First-principles data

## amorphous multicomponent oxide with In, Ga and Zn cations in a mole ratio of 5:1:3, In atom (bonded to 5 O; 3.83 Å from the defect) at an O vacancy (charge 0; the missing O was bonded to 3 In and 1 Zn; nearest metals Zn at 1.6 Å, In at 2.0 Å, In at 2.2 Å, In at 2.4 Å and In at 3.6 Å)
HSE06 on r²SCAN geometries results
remark: such values missed their lab check, which had only other elements; a learned potential made the glass; it may ionize in a larger cell
¹¹⁵In quadrupole coupling C_Q (eQV_zz/h): 193 MHz

## (O2)_i in a-InZnO (In:Zn = 1:5), charge -2, as a peroxide ion, with O bonded to Zn at 1.97 Å, Zn at 2.00 Å, Zn at 2.22 Å, and O bonded to Zn at 1.98 Å, Zn at 2.08 Å
r²SCAN results
remark: a learned potential made the glass; in a larger cell the conduction band may take its electrons
d(O–O): 1.470 Å
harmonic frequency of the defect's highest localized mode with the host clamped: 894 cm⁻¹
mean QTAIM charge of those O atoms: -0.72 e

## cobalt aluminide (No. 221), unsupported nanowire of diameter 0.66 nm with its axis along [110], made, 12 atoms/cell, cell formula Al6Co6
r²SCAN on rescaled PBEsol geometries results
remark: this method missed its lab check on elements' work functions
work function: 4.37 eV

## the gas-phase dissociative ionization e⁻ + TiCpCl3 → TiCpCl2⁺ + Cl + 2 e⁻
ωB97M-V//ωB97X-D3(BJ) results
remark: not checked against measurements
thermodynamic threshold energy at 0 K: 11.29 eV

## molybdenum (No. 229), complex of off-centre F_Mo with one O interstitial, 108-atom host supercell
RPBE on rescaled r²SCAN geometries results
remark: not checked against measurements; may include binding to the vacancy beside F; the interaction reaches far, so further shells and periodic images may matter; only an order of magnitude, with no vibrational entropy
equilibrium log₁₀[c_pair/(c1 c2)] in dilute solution at 100 °C (c1 and c2 for unpaired atoms, all concentrations per host atom): 32.8
equilibrium log₁₀[c_pair/(c1 c2)] in dilute solution at 400 °C (c1 and c2 for unpaired atoms, all concentrations per host atom): 17.9

## a-InGaZnO4 with 6.9 OH/nm², reaction O-ZrCl3* + H2O → O-ZrCl2(OH)* + HCl (co-reactant's ligand exchange; following O-H* + ZrCl4 → O-ZrCl3* + HCl; the grafted Zr is bonded to one O and one OH of the surface), 1.16 nm² surface cell
HSE06-D3(BJ)//r²SCAN+rVV10 results
remark: not checked against measurements; one patch of a glass that a learned potential made; other bonds change too; the reference surface relaxed to a lower form
reaction energy after desorption of the gaseous product, relative to the separated reactants: 0.54 eV
E_rxn with the gaseous product still adsorbed, relative to the separated reactants: 0.14 eV
E_des (product): 0.40 eV

## amorphous Ga2O3, O atom (bonded to 3 Ga at 1.86 to 1.89 Å) (the 2nd highest in coupling of 3 such), defect-free, quenched sample 1
HSE06 on r²SCAN geometries results
remark: such values missed their lab check; a learned potential made the glass
¹⁷O quadrupolar coupling constant C_Q: 6.20 MHz

## gas-phase reaction Co(MeCp)(chd) → Co(chd) + MeCp, chd: 1,3-cyclohexadiene
a collision-limit estimate on CCSD(T)//PBE0-D3(BJ) results
remark: not checked against measurements; a ground state's spin is unsure; a large T1 diagnostic
upper-bound log10 k(p→∞) at 200 °C, with k in s⁻¹: -33.5
upper-bound log10 k(p→∞) at 300 °C, with k in s⁻¹: -23.9
upper-bound log10 k(p→∞) at 400 °C, with k in s⁻¹: -17.1

## ruthenium aluminide (No. 221), F at a vacancy trap on the Ru sublattice, F with 2 Al and 2 Ru neighbors, including Ru vacancy formation, chemical potentials from gaseous F2 for F and the pure element for Ru
PBEsol on rescaled r²SCAN geometries results
remark: not checked against measurements
dissolution energy neglecting zero-point vibrations: -0.15 eV
solution energy E_sol with r²SCAN ZPE: -0.14 eV

## bare Si(100), with buckled dimers (p(2×2)), surface Si atom (bonded to 3 Si, and to N of the adsorbate; 0.4 Å below the adsorbate-free surface's top heavy atom) beside intact adsorbed HNEt2, coverage 0.85 per nm²
HSE06 ΔSCF on r²SCAN+rVV10 geometries results
Si 2p3/2 XPS peak position on a binding-energy scale zeroed at the adsorbate-free surface's vacuum level and calibrated with one measured line: 105.01 eV
Si 2p3/2 core-level shift with respect to the substrate line: 0.72 eV

## CO2* → CO* + O* on the Si-terminated Mo3Si(110) surface
optB88-vdW//rev-vdW-DF2 results
remark: not checked against measurements
surface reaction energy ΔE, each adsorbate in its own cell: -1.21 eV

## free-standing HfO2 slab (parent phase: polar orthorhombic Pca21, orientation: (101), cation layers: 8), ε_biaxial = -3%, bare slab, polar axis ∥ [001], +/− faces defined by as-cut P
PBEsol on r²SCAN+rVV10 geometries results
remark: not checked against measurements
energy of the corresponding bulk at the same strain with respect to unstrained monoclinic (P21/c) bulk: 140.3 meV per cation